Crystal; System; Method; Remark; Effective long-range hopping barrier with the deepest site as energy zero, charge +1 [eV]
interstitial H in a-InGaZnO₄ at a reduced density of 4.75 g/cm³; sample #8, 168 atoms; HISS; "a learned potential made the glass; the activation energy is too high, to judge by measurements"; 1.98